LiMgPS$_{4}$ (I$\bar{4}$, #82) by HSE -> calculated min. direct gap 4.08 eV, calculated band gap with SOC 3.86 eV
TlH$_{2}$PO$_{4}$ (P$\bar{1}$, #2) by HSE -> calculated min. direct gap 5.38 eV, calculated band gap with SOC 5.13 eV, calculated direct band gap with SOC 5.15 eV
KCu$_{2}$H$_{3}$Se$_{2}$O$_{10}$ (C2/m, #12) by HSE -> calculated min. direct gap 3.93 eV
SrMg$_{3}$TiN$_{4}$ (I4$_{1}$/a, #88) by HSE -> calculated min. direct gap 3.79 eV, calculated band gap with SOC 3.60 eV
RbNaLi$_{6}$Si$_{2}$O$_{8}$ (C2/m, #12) by r²SCAN -> calculated min. direct gap 5.67 eV
Rb$_{2}$SF$_{6}$ (Fm$\bar{3}$m, #225) by HSE -> calculated min. direct gap 5.20 eV, calculated band gap with SOC 5.09 eV
TbTmGeCl$_{2}$ (P3m1, #156) by HSE (remark: 4f levels left out) -> calculated min. direct gap 0.91 eV
C$_{4}$H$_{8}$Cl$_{2}$CuN$_{2}$O$_{4}$ (C2/c, #15) by HSE -> calculated min. direct gap 3.29 eV
ZnInGaTeS$_{3}$ (P1, #1) by HSE -> calculated min. direct gap 2.43 eV, calculated band gap with SOC 2.36 eV, calculated direct band gap with SOC 2.36 eV
CH$_{3}$KO$_{4}$S (P2$_{1}$/c, #14) by HSE -> calculated min. direct gap 7.76 eV, calculated band gap with SOC 7.69 eV
Rb$_{2}$NaScAt$_{6}$ (Fm$\bar{3}$m, #225) by HSE -> calculated min. direct gap 2.91 eV, calculated band gap with SOC 2.38 eV, calculated direct band gap with SOC 2.38 eV
KGaThCl6 (P-31c) by HSE -> calculated min. direct gap 4.66 eV, calculated band gap with SOC 4.63 eV, calculated direct band gap with SOC 4.67 eV